First-principles data

Ag3Cu3Sn2 (Pmm2), In substituting for Sn (site 2 of 2), 12.5% In by DFT-PBEsol -> unit cell dimension a 4.485 Å, unit cell dimension b 5.805 Å, c lattice constant 4.947 Å, mean dopant-site bond length (CN = 12) 2.870 Å, change in cell volume per atom -0.199 %
Al$_3$GaP$_2$As$_2$ (No. 6), Ga-site Sn ($\mathrm{Sn_{Ga}}$), 1/4 substitution by DFT (r2SCAN) (remark: doubtful) -> ΔE$_{sub}$ 1.6 eV
chalcopyrite-type zinc tin antimonide by DFT (r2SCAN) -> calculated energy gap between occupied and unoccupied states 0.098 eV
V$_4$Li$_3$NaO$_{12}$ (No. 5) by DFT-PBE (remark: doubtful: the cell and its end members may not have kept one structure) -> ΔE$_{mix}$ vs. C2/c NaVO$_3$ and C2/c LiVO$_3$ -0.187 meV per atom
thorium monoantimonide, (001) slab, approximately 13 Å thick, with Bi on the outermost Sb sites by r²SCAN+rVV10 -> workfunction 3.8 eV
Sr$_3$As$_2$O$_8$ (No. 166), As-site Ge ($\mathrm{Ge_{As}}$), 1/4 substitution by DFT (r2SCAN) -> unit cell dimension a 5.585 Å, c lattice constant 20.16 Å, mean dopant-site bond length (CN = 4) 1.750 Å, change in cell volume per atom 0.348 %
LiCo3Fe3Si2Ge2 (R3m) by DFT-PBE -> volume per atom 12 Å^3/atom
BaCd11 (I41/amd), In substituting for Cd (site 2 of 3), 1 in 22 by DFT (r2SCAN) -> unit cell dimension a 12.07 Å, c lattice constant 7.843 Å, mean dopant-site bond length (CN = 12) 3.256 Å, change in cell volume per atom 0.823 %
AlInCdO$_4$ (No. 160) by DFT-PBEsol (remark: doubtful: it includes the strain energy of another functional's geometry) -> ΔE$_f$ -2.0 eV/atom
NbTaScLuO$_8$ (No. 3) by AM05 (remark: doubtful) -> hole conductivity effective mass (directional harmonic mean) 2.869 m_0
InS (R3m) by PBE+D3(BJ) -> unit cell dimension a 3.886 Å, c lattice constant 24.06 Å, calculated density 4.651 g/cm3, mean distance to the closest neighbouring atom 2.536 Å, average interlayer distance d 8.021 Å; vs observed: InS (orthorhombic, Pnnm): density = 5.2 g/cm³ (298 K)
rhombohedral trinickel carbide by DFT-PBEsol -> unit cell dimension a 4.530 Å, c lattice constant 12.80 Å, calculated density 8.236 g/cm3, mean distance to the closest neighbouring atom 1.861 Å, average bond length from Ni to its 2 closest atoms 1.861 Å; vs observed: a = 4.553, c = 12.92 Å; Ni3C (trigonal, R-3c): density = 7.957 g/cm³
HfZrSe2Te2 (C2/m) by DFT-PBE -> calculated bandgap 0.0 eV
GaAl$_5$In$_6$P$_{10}$As$_2$ (No. 1) by SCAN -> electron band mass 0.13 m_0
MoNbTi$_2$N$_4$ (No. 156), neutral Nb antisite on the Ti site ($\mathrm{Nb_{Ti}}$) (site 1 of 2), supercell size: 32 atoms, reference: pure elements by DFT-PBEsol -> formation energy 0.7 eV
Na2S (Pnma), (001) surface, 16.6 Å film by DFT-PBEsol -> electron affinity (EA) 2.0 eV
WHfO$_5$ (No. 51) by HSE06@PBE -> calculated maximum gap around the Fermi energy 1.867 eV, calculated energy gap between occupied and unoccupied states 1.867 eV
zinc-blende boron monoarsenide(110) surface, 10.2 Å thick film by DFT-PBE -> surface energy 1.5 J/m^2
FeNi$_3$, (111) slab, slab thickness of about 10 Å by DFT-PBE -> electronic DOS in a window of about ±0.2 eV centered on the Fermi energy 0.862 states/eV per atom, spin polarization around the Fermi energy -63.06 %, largest local magnetic moment (spin contribution) 2.978 Bohr magnetons
Ba$_2$SbVO$_6$ (No. 225) by DFT-PBEsol -> net magnetic moment μ 0.2 μ_B/atom
MoTiZr$_2$Si$_8$ (No. 3) by DFT-PBE -> ΔE$_f$ -0.5 eV/atom
GeSi$_2$(100) surface (No. 44), hydrogen-terminated film, 7.8 Å thick by HSE06@PBE -> calculated min. direct gap 1.886 eV
InTeI (No. 14), 2D sheet, 2-layer stack by PBE+rVV10L -> electron affinity (EA) 4.2 eV
2H-metallic silver(10$\bar{1}$0) surface, 12.3 Å thick film by DFT-PBE -> electronic DOS in a window of about ±0.2 eV centered on the Fermi energy 0.290 states/eV per atom